Simulation summary

Mn3Co3Pt2 (P4mm) (-1% biaxial strain in the (001) plane) was studied in DFT (LDA) (remark: not the ground state), where its magnetic moment equals 2.0 μB per atom. Within DFT (LDA), WReS4 (P-6m2) is found to have a magnetic moment of 0.0 μB per atom. ScFeO3 (R3c) was studied in WC, where its magnetic moment equals 0.5 μB per atom. Within DFT-PBEsol, LuVO3 (Pm-3m) (on the lattice of LaVO3) (remark: doubtful) is found to have a magnetic moment of 0.1 μB per atom. PtNiCo3 (P3m1) was studied in AM05, where its magnetic moment equals 1.3 μB per atom. CsCoB3F12 (Cm) was studied in PBE+U, where its magnetic moment equals 0.2 μB per atom. TaNbCrN3 (Imm2) was studied in optB88-vdW, where its magnetic moment equals 0.4 μB per atom. Within DFT (r2SCAN), La4CuCoO8 (Cmmm) is found to have a magnetic moment of 0.2 μB per atom. FePd3PtNi3 (P-4m2) was studied in DFT (r2SCAN), where its magnetic moment equals 0.8 μB per atom. LiCr2InF8 (I422) (-1.2% biaxial strain in the (001) plane) was studied in DFT-PBE, where its magnetic moment equals 0.7 μB per atom. Within DFT-PBEsol, NiZn5O6 (P3m1) (-1% biaxial strain in the (0001) plane) (remark: doubtful) is found to have a magnetic moment of 0.2 μB per atom. Within DFT-PBEsol, Ti3Mn3InSb (Amm2) (+2.4% biaxial strain in the (001) plane, other dimensions held) (remark: doubtful) is found to have a magnetic moment of 0.6 μB per atom.